First-principles data

Q: What does DFT (PBEsol) give for Lu2O2Te (P-3m1) (-1% biaxial strain in the (10-10) plane)?
A: The lowest optical phonon at the zone centre (negative if imaginary) is 99.68 cm⁻¹.